First-principles data

orthorhombic Ru3GaAl2 in Cmmm by r2SCAN → electrons per atom (filled shells, Ru 4d) 7.6, band centre from the Fermi level (filled shells, Ru 4d) -2.12 eV, electrons per atom (filled shells, Ga 4s) 0.9, band centre from the Fermi level (filled shells, Ga 4s) -7.48 eV, electrons per atom (filled shells, Ga 4p) 2.1, band centre from the Fermi level (filled shells, Ga 4p) -3.84 eV
tetragonal La4AgGa3 in P4/mmm by r2SCAN → electrons per atom (filled shells, La 5d) 2.1, band centre from the Fermi level (filled shells, La 5d) -1.85 eV, electrons per atom (filled shells, La 4f) 0.2, band centre from the Fermi level (filled shells, La 4f) -1.07 eV, electrons per atom (filled shells, Ag 4d) 9.8, band centre from the Fermi level (filled shells, Ag 4d) -4.95 eV
natrochalcite-type NaCo2Mo2O10H3 by r²SCAN+U → electrons per atom (filled shells, Co 3d) 7.2, band centre from the valence band top (filled shells, Co 3d) -2.29 eV, electrons per atom (filled shells, Mo 4d) 3.4, band centre from the valence band top (filled shells, Mo 4d) -4.57 eV, electrons per atom (filled shells, O 2p) 4.9, band centre from the valence band top (filled shells, O 2p) -3.19 eV
triclinic C15H12N4O2 in P-1 by r²SCAN+rVV10 → electrons per atom (filled shells, C 2p) 2.7, band centre from the valence band top (filled shells, C 2p) -5.26 eV, electrons per atom (filled shells, H 1s) 0.6, band centre from the valence band top (filled shells, H 1s) -6.61 eV, electrons per atom (filled shells, O 2p) 4.9, band centre from the valence band top (filled shells, O 2p) -4.11 eV
LaY2Ni4Ga2 in C2/m by r2SCAN → electrons per atom (filled shells, La 5d) 2.2, band centre from the Fermi level (filled shells, La 5d) -2.50 eV, electrons per atom (filled shells, La 4f) 0.2, band centre from the Fermi level (filled shells, La 4f) -1.82 eV, electrons per atom (filled shells, Y 4d) 2.1, band centre from the Fermi level (filled shells, Y 4d) -2.19 eV
monoclinic Ni13Ga5 in C2/m by r2SCAN → electrons per atom (filled shells, Ni 3d) 8.9, band centre from the Fermi level (filled shells, Ni 3d) -1.86 eV, electrons per atom (filled shells, Ga 4s) 1.2, band centre from the Fermi level (filled shells, Ga 4s) -7.54 eV, electrons per atom (filled shells, Ga 4p) 2.5, band centre from the Fermi level (filled shells, Ga 4p) -4.33 eV
monoclinic Mg3Ag4Ga2 in C2/m by r2SCAN → electrons per atom (filled shells, Ag 4d) 9.8, band centre from the Fermi level (filled shells, Ag 4d) -5.40 eV, electrons per atom (filled shells, Ga 4s) 1.6, band centre from the Fermi level (filled shells, Ga 4s) -6.46 eV, electrons per atom (filled shells, Ga 4p) 3.1, band centre from the Fermi level (filled shells, Ga 4p) -3.04 eV
trigonal Sr3MnHf2O9 in P-3m1 by r²SCAN+U → electrons per atom (filled shells, Mn 3d) 4.7, band centre from the valence band top (filled shells, Mn 3d) -3.83 eV, electrons per atom (filled shells, Hf 5d) 1.8, band centre from the valence band top (filled shells, Hf 5d) -3.19 eV, electrons per atom (filled shells, O 2p) 5.1, band centre from the valence band top (filled shells, O 2p) -2.12 eV
trigonal AgAsSe2 in P3m1 by r²SCAN+rVV10 → electrons per atom (filled shells, Ag 4d) 9.8, band centre from the valence band top (filled shells, Ag 4d) -3.78 eV, electrons per atom (filled shells, As 4s) 1.8, band centre from the valence band top (filled shells, As 4s) -11.24 eV, electrons per atom (filled shells, As 4p) 2.9, electrons per atom (filled shells, Se 4p) 4.5
orthorhombic Ba2PdGe in Amm2 by r2SCAN → electrons per atom (filled shells, Ge 4p) 3.9, band centre from the Fermi level (filled shells, Ge 4p) -1.63 eV
cubic YBiF6 in Fm-3m by r2SCAN → electrons per atom (filled shells, Y 4d) 0.9, band centre from the valence band top (filled shells, Y 4d) -3.03 eV, electrons per atom (filled shells, Bi 6s) 1.9, band centre from the valence band top (filled shells, Bi 6s) -6.78 eV, electrons per atom (filled shells, Bi 6p) 0.9, band centre from the valence band top (filled shells, Bi 6p) -4.07 eV
orthorhombic Sr6Ga3O in Cmc2_1 by r2SCAN → electrons per atom (filled shells, Ga 4s) 1.6, band centre from the Fermi level (filled shells, Ga 4s) -5.70 eV, electrons per atom (filled shells, Ga 4p) 3.1, band centre from the Fermi level (filled shells, Ga 4p) -1.04 eV, electrons per atom (filled shells, O 2p) 5.4, band centre from the Fermi level (filled shells, O 2p) -3.94 eV
tetragonal YRh2B2C in I4/mmm by r2SCAN → electrons per atom (filled shells, Y 4d) 1.7, band centre from the Fermi level (filled shells, Y 4d) -3.16 eV, electrons per atom (filled shells, Rh 4d) 8.2, band centre from the Fermi level (filled shells, Rh 4d) -2.69 eV, electrons per atom (filled shells, B 2p) 2.4, band centre from the Fermi level (filled shells, B 2p) -4.57 eV
ScRuPtIn in F-43m by r2SCAN → electrons per atom (filled shells, Sc 3d) 1.8, band centre from the Fermi level (filled shells, Sc 3d) -2.84 eV, electrons per atom (filled shells, Ru 4d) 7.6, band centre from the Fermi level (filled shells, Ru 4d) -2.06 eV, electrons per atom (filled shells, Pt 5d) 8.9, band centre from the Fermi level (filled shells, Pt 5d) -4.10 eV
monoclinic YAg(SO4)2 in P2_1/m by r2SCAN → electrons per atom (filled shells, Ag 4d) 9.9, band centre from the valence band top (filled shells, Ag 4d) -1.22 eV, electrons per atom (filled shells, Y 4d) 1.1, band centre from the valence band top (filled shells, Y 4d) -5.60 eV, electrons per atom (filled shells, S 3p) 1.2, band centre from the valence band top (filled shells, S 3p) -7.81 eV
CsTlCO3 in C2/m by r2SCAN → electrons per atom (filled shells, Cs 5p) 5.9, band centre from the valence band top (filled shells, Cs 5p) -6.97 eV, electrons per atom (filled shells, Tl 6s) 1.8, band centre from the valence band top (filled shells, Tl 6s) -3.11 eV, electrons per atom (filled shells, Tl 6p) 0.7, band centre from the valence band top (filled shells, Tl 6p) -2.62 eV